First-principles data

We ran rev-vdW-DF2 on Si(nPr)Cl3 adsorbed on bare θ-TaN(0001), ending in Ta (molecularly adsorbed at 1.12 per nm²) (remark: the same calculation in r2SCAN+rVV10 missed its lab check; the surface is metastable, as it has a lower form; at best metastable, as a reacted form is lower in r2SCAN+rVV10) and found that its adsorption energy (negative if bound) is -0.81 eV.
When the reaction TaH3(Cp)* → TaH2(Cp)* + H* on Si-terminated TaSi2(10-12) is calculated with harmonic transition-state theory on rev-vdW-DF2 (remark: this method missed its lab check on barriers; the surface itself rearranges), the 200 °C forward rate constant, log10(k/s⁻¹) is 9.7, the 300 °C forward rate constant, log10(k/s⁻¹) is 10.3, the 400 °C forward rate constant, log10(k/s⁻¹) is 10.8 and the log10 kb (s⁻¹ per site, unit coverages) at 300 °C is 5.2.